IrPd3Si4 in Pm, +1.5% [001] uniaxial strain by MACE-MPA-0 (machine-learned potential) → cell volume per atom 14.8 Å³/atom